magnesium cadmium zinc sulfide Mg2CdZnS4 (space group No. 121), substitutional mercury impurity at the cadmium site (Hg_Cd), site fraction 1/5 by r2SCAN+D3(BJ)-ATM -> calculated widest gap near the Fermi level 2.746 eV, calculated gap between filled and empty levels 2.746 eV
Bi1 P2 S2 Sb1 (space group No. 1) by N12-SX -> calculated band gap 1.51 eV
IrSbP (space group P21/c), (010) surface, 6.2 Å film by TM -> calculated smallest direct gap 0.630 eV
PdAu9Ag2 intermetallic (space group No. 123), neutral vacant gold site (Va_Au) (site 3 of 4), calculated in a cell of 24 atoms by HSEsol -> density of states within about 0.4 eV of the Fermi level 0.239 states/eV per atom